{"formula": "TiLaO₂Te", "sg": "P4/mmm", "xc": "WC", "remark": "doubtful", "magnetic moment [μB per atom]": 0.0}
{"formula": "chromium niobium selenide (CrNbSe₄)", "case": "freestanding sheet", "xc": "PW91", "magnetic moment [μB per atom]": 0.5}
{"formula": "Mn-Co-Pt compound MnCoPt", "sg": "I4mm", "xc": "GGA-PBE", "magnetic moment [μB per atom]": 0.0}
{"formula": "cobalt silicide (Co₂Si)", "sg": "Pnma", "case": "moments aligned ferromagnetically", "xc": "GGA-PBEsol", "magnetic moment [μB per atom]": 0.2}
{"formula": "cadmium nickel titanium telluride (CdNiTiTe₄)", "case": "freestanding sheet, isotropic in-plane strain of +1%", "xc": "WC", "magnetic moment [μB per atom]": 0.0}
{"formula": "VMoCl6", "sg": "P-31m", "case": "on the lattice of VMoBr6", "xc": "HSE", "magnetic moment [μB per atom]": 0.6}
{"formula": "sodium cobalt oxide (Na₃CoO₃)", "sg": "I4̄3m", "case": "-2.25% axial strain along [001] at fixed cross-section", "xc": "GGA-PBE", "magnetic moment [μB per atom]": 0.6}
{"formula": "lithium chromium fluoride (LiCr₂F₇)", "sg": "C2/c", "xc": "PBE+U", "magnetic moment [μB per atom]": 0.6}
{"formula": "bismuth nickel oxide (BiNiO₃)", "sg": "R3c", "case": "moments aligned ferromagnetically", "xc": "RPBE", "remark": "doubtful", "magnetic moment [μB per atom]": 0.2}
{"formula": "KNdTe2", "sg": "R-3m", "xc": "GGA-PBE", "magnetic moment [μB per atom]": 0.8}
{"formula": "titanium rhenium sulfide (Ti₃ReS₈)", "sg": "P6̄m2", "xc": "optB86b-vdW", "magnetic moment [μB per atom]": 0.0}
{"formula": "chromium titanium sulfide (Cr₂TiS₄)", "sg": "C2/m", "xc": "GGA-PBEsol", "magnetic moment [μB per atom]": 0.8}
{"formula": "palladium cobalt ruthenium germanide (PdCo₂RuGe₂)", "sg": "P6̄m2", "case": "P = 20 GPa", "xc": "GGA-PBEsol", "magnetic moment [μB per atom]": 0.0}
{"formula": "elpasolite CrNaRb₂F₆", "xc": "PBE+U", "magnetic moment [μB per atom]": 0.3}
{"formula": "Mn₄Pb₄PAs₃", "sg": "Pmm2", "xc": "PW91", "magnetic moment [μB per atom]": 0.0}
{"formula": "LuCoMnSi2", "sg": "I-4m2", "case": "on the lattice of PrCoMnSi2", "xc": "LAK", "magnetic moment [μB per atom]": 0.7}